Computed values

PBEsol gives MnCoPtNi [Pmmm] (+3% biaxial strain in the (001) plane) a V/N of 12.3 Å³ per atom.